compound	symmetry	case	functional	result
Ca2PbGeTe4	Pm	-	r²SCAN+rVV10	formation energy per atom -1.07 eV atom⁻¹
Ga1 Sc2 Si1 (110)	Amm2	-	DFT (r2SCAN)	surface energy 1.34 J/m2
F1 Fe1 Ge1 O3	Amm2	temperature: 300, grain: 20	Boltzmann equation in r²SCAN+U	mean fractional linewidth ⟨Γ/ω⟩ at T = 300 K from the r2SCAN+U phonon Boltzmann equation 1.96 %; off-diagonal share of the phonon thermal conductivity at 300 K in an r2SCAN+U BTE calculation 2.78 %
O3 Rb2 Sn2 (10-17)	R-3m	-	DFT (r2SCAN)	surface energy 0.42 J/m2